Simulation summary

Ni3Pt7B (Cmcm), (0 0 1)-oriented surface, slab: large
functional: RPBE
DFT-RPBE H2O adsorption energy: -0.08 eV

CsCuP2S6 (I4/mcm), NM calculation
functional: r2SCAN
ΔEf: -0.5 eV atom⁻¹

BaRuO3 (P2_1/m)
functional: r2SCAN
mean specific surface energy of the Wulff polyhedron: 0.72 J m-2
Wulff area ratio A_{hkl}/A_total for the dominant form: 45 %
particle flatness (Wulff model): 1.01
degree of elongation of the equilibrium particle shape: 2.43
energy of formation for a particle 5 nanometres in size: -1.936 eV atom⁻¹

CaYPd6B (R-3m)
functional: r2SCAN
D_calc: 8.99 g/cm3
E_compound − E_competing phases: -27 meV atom⁻¹
cohesive energy per atom: 4.91 eV atom⁻¹
DOS(EF): 0.23 per eV per atom

Ag5Au4Al (P4/m)
functional: r2SCAN
net magnetic moment μ: 0.0 μB/atom

Ta2SiTe4 (P2_1/c)
functional: r2SCAN+rVV10
net magnetic moment μ: 0.0 μB/atom

Be2PCl (Pna2_1)
functional: HSE06
computed E_gap: 4.1 eV

Ba9Hg2Se9 (I4/mmm)
functional: r2SCAN+rVV10
ΔEf: -2.1 eV atom⁻¹

Lu2Zr3S9 (R-3m)
functional: r2SCAN+rVV10
volume: 23 Å³/atom

Sr3Al2F12 (Ia-3d)
functional: r2SCAN
ΔEf: -4.0 eV atom⁻¹

Ge2Si (P4_2/ncm)
functional: r2SCAN
volume: 23 Å³/atom

KTlTiO3 (P2_1/m)
functional: r2SCAN
D_calc: 5.46 g/cm3
E_compound − E_competing phases: 28 meV atom⁻¹
cohesive energy per atom: 5.03 eV atom⁻¹

NaMgAlP2 (P2_1/c)
functional: derived from HSE06, and from the study of doping limits (r2SCAN, against HSE06's band edges)
energy span from the hole-doping limit to the electron-doping limit: 1.60 eV

WNiPt (Pmmn)
functional: r2SCAN
D_calc: 17.57 g/cm3
cohesive energy per atom: 6.27 eV atom⁻¹
DOS(EF): 0.54 per eV per atom

Gd2FeN3 (Immm)
functional: HSE06
computed smallest valence-to-conduction band separation at the same k-point: 1.38 eV

KBaMg2AgAs3 (P63mc)
functional: PBEsol
D_calc: 4.33 g/cm3
E_compound − E_competing phases: 76 meV atom⁻¹
DOS(EF): 0.38 per eV per atom

Fe2GaV3O12 (P-1)
functional: r2SCAN+U
volume: 13 Å³/atom

Ba3Ti2O5Br2 (I4/mmm)
functional: r2SCAN+rVV10
bulk modulus: 64 GPa

Li2CuAs (F-43m)
functional: an optimally tuned hybrid with spin-orbit coupling
computed E_gap: 1.4 eV

TlBa2RhNb2O9 (P-3m1)
functional: a learned potential, on a structure that the potential relaxed and DFT didn't
mean atomic volume of the structure optimised with a machine-learned potential and not with DFT: 13.06 Å³/atom
MLIP formation energy (MLIP-relaxed structure, no DFT relaxation): -2.556 eV atom⁻¹
ML-potential decomposition energy (negative if stable, structure relaxed by the potential and not by DFT): 19 meV atom⁻¹

CrTa16Mo7O48 (P-1)
functional: r2SCAN+U
bulk modulus: 126 GPa

orthorhombic Mn2B, (1 0 1)-oriented surface, slab: large
functional: r2SCAN
r²SCAN ΔE_ads(H): -0.73 eV
r²SCAN ΔE_ads(Cl): -1.76 eV
E_ads(H) − E_ads(Cl) (r2SCAN): 1.02 eV

La5Si3O13 (P6_3/m), (11-20)-oriented surface
functional: r2SCAN
surface formation energy: 0.8 J m-2

RuZnAl2 (Fm-3m)
functional: r2SCAN
ΔEf: -0.3 eV atom⁻¹

Pt4AlSnGe2 (Cmc2_1), (1 0 0)-oriented surface
functional: r2SCAN
work function Φ: 4.7 eV

MgRuB2 (Pnma), (1 1 2)-oriented surface
functional: r2SCAN
surface formation energy: 1.8 J m-2

Fe31O48 (R3)
functional: r2SCAN+U
computed E_gap: 0.3 eV

Ca3Ga (Pnma)
functional: r2SCAN
remark: the magnetic order is undecided
net magnetic moment μ: 0.2 μB/atom

BaCdO2 (P3_121)
functional: r2SCAN+U
shear modulus G: 18 GPa
Young's modulus E: 50 GPa

VRu2 (Pnma)
functional: r2SCAN
ΔEf: -0.2 eV atom⁻¹

MnTi2O6 (P2_1/c)
functional: r2SCAN
volume: 10 Å³/atom

Zr4N5 (P2_1/m)
functional: r2SCAN
mean specific surface energy of the Wulff polyhedron: 1.20 J m-2
Wulff area ratio A_{hkl}/A_total for the dominant form: 41 %
particle flatness (Wulff model): 1.45
degree of elongation of the equilibrium particle shape: 1.02
sphericity of the Wulff shape: 0.82
energy of formation for a particle 5 nanometres in size: -1.671 eV atom⁻¹